Simulation summary

| Crystal | Space group | Theory | Result |
|---|---|---|---|
| CaZrV2O8 | I-4m2 | HSE06 | net spin moment 0.00 μB per atom |
| paraelectric strontium bismuth niobium oxide | - | DD-r2SCANH with spin-orbit coupling | difference between the lowest direct and fundamental band gaps (E_dir − Eg) in DD-r2SCANH 0.47 eV |